Simulation summary

crystal & system & method & remark & result \\
\hline
amorphous GaZnO_x (Ga/Zn = 5/1) & Ga atom (with a share of the trapped electrons; neighbours O at 1.90, 1.92 and 1.93 Å; nearest metal Ga at 2.45 Å; 1.87 Å from the defect) at an O vacancy (charge 0; the missing O was bonded to 3 Ga; nearest metals Ga at 1.5 Å, Ga at 1.9 Å, Ga at 2.5 Å, Ga at 3.1 Å and Ga at 3.5 Å) & HSE06 on r2SCAN geometries & such values missed their lab check; a learned potential made the glass & ⁷¹Ga quadrupole coupling constant (C_Q) -28.9 MHz; quadrupole asymmetry parameter η 0.79 \\
amorphous In-Ga-Zn-O (In:Ga:Zn = 1:4:1) & Ga atom (bonded to 5 O; 3.39 Å from the defect) at interstitial H (charge -1; as H on metal; nearest metals Ga at 1.6 Å, Ga at 2.5 Å, In at 2.7 Å, Ga at 2.9 Å and Ga at 3.4 Å) & r²SCAN & such values missed their lab check; a learned potential made the glass; usually not the lowest form at this charge & ⁷¹Ga quadrupole coupling constant (C_Q) -8.1 MHz; quadrupole asymmetry parameter η 0.26 \\
amorphous In-Ga-Zn-O (In:Ga:Zn = 4:1:1) & Ga atom (bonded to 4 O; to 5 O without the defect; 2.37 Å from the defect) at an O vacancy holding one H (charge +1; as H on metal; the missing O was bonded to 3 In and 1 Ga; nearest metals In at 2.2 Å, In at 2.2 Å, In at 2.3 Å, Ga at 2.4 Å and In at 3.1 Å) & r²SCAN & such values missed their lab check; a learned potential made the glass & ⁷¹Ga quadrupole coupling constant (C_Q) 12.3 MHz; quadrupole asymmetry parameter η 0.73 \\
amorphous InGaZnO4 (cooled at 270 K/ps) & Ga atom (bonded to 4 O; 3.61 Å from the defect) at interstitial H (charge -1; as H on metal; nearest metals Ga at 1.7 Å, In at 2.3 Å, Ga at 2.5 Å, Ga at 2.6 Å and Zn at 3.1 Å) & r²SCAN & such values missed their lab check; a learned potential made the glass; usually not the lowest form at this charge & ⁷¹Ga quadrupole coupling constant (C_Q) 10.4 MHz; quadrupole asymmetry parameter η 0.39 \\
non-crystalline Ga2O3 & Ga atom (bonded to 4 O; 3.50 Å from the defect) at interstitial H (charge -1; as a hydroxyl; nearest metals Ga at 2.4 Å, Ga at 2.4 Å, Ga at 2.8 Å, Ga at 3.2 Å and Ga at 3.4 Å) & r²SCAN & such values missed their lab check; a learned potential made the glass; metals trap two of the electrons, and in HSE06 such forms are almost never as stable as charge +1; includes a lasting rearrangement of the glass & ⁷¹Ga quadrupole coupling constant (C_Q) 15.7 MHz; quadrupole asymmetry parameter η 0.31 \\
amorphous InGaO_x (In/Ga = 3/1) & Ga atom (bonded to 4 O; 3.94 Å from the defect) at an O vacancy holding one H (charge +1; as H on metal; the missing O was bonded to 4 In; nearest metals In at 2.0 Å, In at 2.4 Å, In at 2.5 Å, In at 2.6 Å and In at 3.2 Å) & r²SCAN & such values missed their lab check; a learned potential made the glass & ⁷¹Ga quadrupole coupling constant (C_Q) -16.1 MHz; quadrupole asymmetry parameter η 0.57 \\
amorphous In-Ga-Zn-O (In:Ga:Zn = 1:1:2) & Ga atom (bonded to 4 O at 1.83 to 1.90 Å) (the higher in coupling of 2 such), defect-free quenched configuration #5 & r2SCAN with semicore states & such values missed their lab check; a learned potential made the glass; the sign means little, as η is near 1 & ⁷¹Ga quadrupole coupling constant (C_Q) 12.0 MHz \\
amorphous In-Ga-Zn-O (In:Ga:Zn = 1:3:2) & Ga atom (bonded to 5 O at 1.89 to 2.06 Å), defect-free quenched configuration #1 & HSE06 on r2SCAN geometries & such values missed their lab check; a learned potential made the glass & ⁷¹Ga quadrupole coupling constant (C_Q) 15.6 MHz \\
amorphous In-Ga-Zn-O (In:Ga:Zn = 2:2:1) & Ga atom (bonded to 4 O at 1.82 to 1.97 Å), defect-free quenched configuration #4 & LAK on r2SCAN geometries & such values missed their lab check; a learned potential made the glass & ⁷¹Ga quadrupole coupling constant (C_Q) 31.2 MHz \\
amorphous GaZnO_x (Ga/Zn = 2/1) & Ga atom (bonded to 5 O; to 4 O without the defect; 2.50 Å from the defect) at interstitial H (charge -1; as a hydroxyl; nearest metals Ga at 2.4 Å, Ga at 2.4 Å, Ga at 2.5 Å, Ga at 2.5 Å and Ga at 2.6 Å) & HSE06 on r2SCAN geometries & such values missed their lab check; a learned potential made the glass; metals trap two of the electrons, and in HSE06 such forms are almost never as stable as charge +1 & ⁷¹Ga quadrupole coupling constant (C_Q) 20.3 MHz \\
amorphous InGaO_x (In/Ga = 1/5) & Ga atom (bonded to 5 O; 3.99 Å from the defect) at an O vacancy (charge 0; the missing O was bonded to 3 Ga; nearest metals Ga at 1.4 Å, Ga at 1.5 Å, Ga at 2.3 Å, Ga at 2.7 Å and Ga at 3.4 Å) & r²SCAN & such values missed their lab check; a learned potential made the glass; includes a lasting rearrangement of the glass & ⁷¹Ga quadrupole coupling constant (C_Q) -20.0 MHz; quadrupole asymmetry parameter η 0.80 \\
amorphous InGaO_x (In/Ga = 1/1) & Ga atom (bonded to 4 O; 2.99 Å from the defect) at an O vacancy holding one H (charge +1; as H on metal; the missing O was bonded to 1 In and 2 Ga; nearest metals Ga at 1.8 Å, In at 2.0 Å, Ga at 2.7 Å, Ga at 3.0 Å and In at 3.2 Å) & HSE06 on r2SCAN geometries & such values missed their lab check; a learned potential made the glass & ⁷¹Ga quadrupole coupling constant (C_Q) 9.9 MHz \\